HSE06 run on Hf2Au2GaAl [P-4m2, no. 115] finished: net spin moment = 0.00 μB per atom
r²SCAN run on Na2CaSbH [P4/mmm, no. 123] finished: electron band mass = 0.47 m_e
r2SCAN+rVV10 run on Al(N3)Cl2 [C2/m] (remark: without LO-TO splitting) finished: highest Γ-point phonon frequency = 2322 cm⁻¹
r2SCAN+rVV10, averaged at 300 K run on T2-MgAl2C2 [P-3m1, no. 164] finished: average effective mass of holes = 0.64 m_e
r2SCAN+rVV10 run on ZnBr3Cl [C2/c, no. 15] finished: lowest zone-centre optical mode frequency = 21 cm⁻¹, highest zone-centre vibrational frequency including the LO shift = 307 cm⁻¹
r2SCAN, of the electrons alone, at long wavelengths run on Li4(BH4)Cl3 [P31c, no. 159] finished: optical index n = 1.567, birefringence Δn = 0.005
r2SCAN+rVV10 run on CaBr2 [Pnma, no. 62] finished: ρ = 4.05 g/cc, energy above the convex hull of competing phases = 57 meV/atom, cohesion energy = 3.97 eV/atom; vs experiment: CaBr2 (Pnnm): cohesive energy = 3.76 eV per atom (heats of formation); CaBr2 (orthorhombic, Pnnm): density = 3.353 g/cm³ (298 K)
HSE06 run on CsKO [P4/nmm, no. 129] finished: theoretical smallest direct band-gap energy E_g,dir = 2.89 eV